According to PBEsol, the W6C5 (110) surface [C2/m, #12] (13.1 Å slab) has a mean nearest-neighbour distance of 2.065 Å, a height difference between the highest and lowest nuclei in the film of 11.91 Å and a minimum nearest-neighbour distance of 1.957 Å.

According to PBE, the (10-10) surface of w-BN [P63mc] (4.4 Å film) has a mean nearest-neighbour distance of 1.424 Å, a height difference between the highest and lowest nuclei in the film of 4.042 Å and a minimum nearest-neighbour distance of 1.424 Å.

At the PBEsol level, the CsSrBr3 (001) surface [Pnma, #62] (16.2 Å slab) shows a mean nearest-neighbour distance of 3.083 Å, a height difference between the highest and lowest nuclei in the film of 14.93 Å and a minimum nearest-neighbour distance of 2.893 Å.

According to PBE, the SiC (11-20) surface [R-3m, #166] (6.2 Å slab) has a mean nearest-neighbour distance of 1.680 Å, a height difference between the highest and lowest nuclei in the film of 4.715 Å and a minimum nearest-neighbour distance of 1.352 Å.

At the PBE+D3(BJ) level, a sheet of SbVC2 [R3m] (3 layers) shows a mean nearest-neighbour distance of 1.999 Å, a thickness excluding van der Waals radii of 17.24 Å and a mean interlayer spacing ⟨d⟩ of 6.911 Å.

At the PBE level, the Pt2Rh (0001) surface [P-3m1, #164] (20.4 Å slab) shows a mean nearest-neighbour distance of 2.741 Å, a height difference between the highest and lowest nuclei in the film of 18.02 Å and a minimum nearest-neighbour distance of 2.730 Å.

At the PBE level, the (110) facet of tetrataenite (NiFe) (7.1 Å slab) shows a mean nearest-neighbour distance of 2.478 Å, a height difference between the highest and lowest nuclei in the film of 5.325 Å and a minimum nearest-neighbour distance of 2.470 Å.

At the PBE+D3(BJ) level, an isolated sheet of WMoAs2I2 [Pm, #6] (thickness of 2 layers) shows a mean nearest-neighbour distance of 2.642 Å, a thickness excluding van der Waals radii of 23.25 Å and a mean interlayer spacing ⟨d⟩ of 12.88 Å.